First-principles data

Bi2FeAlO6 (R3); PW91; calculated maximum bandgap in the neighbourhood of the Fermi energy: 0.984 eV; calculated E_LUMO − E_HOMO: 0.984 eV
Pb2ZrTiO6 (P4mm); r²SCAN+rVV10; calculated maximum bandgap in the neighbourhood of the Fermi energy: 2.789 eV; calculated E_LUMO − E_HOMO: 2.789 eV
phenacite-type germanium nitride, O_N center (site 2 of 2), 1 out of 16; r²SCAN; calculated maximum bandgap in the neighbourhood of the Fermi energy: 1.999 eV; calculated E_LUMO − E_HOMO: 0.000 eV
ordered Na0.25Li0.75C (Pmm2), P_C center (3-fold site), 1 out of 16; GGA-PBE; calculated maximum bandgap in the neighbourhood of the Fermi energy: 2.489 eV; calculated E_LUMO − E_HOMO: 0.000 eV